{"compound": "GaMe3 adsorbed on bare RuO2(110)", "system": "coverage 0.85 per nm², intact", "method": "rev-vdW-DF2", "remark": "at best metastable, as a reacted form is lower in r2SCAN+rVV10", "shortest C-Ru bond length between adsorbate and surface [Å]": 2.37}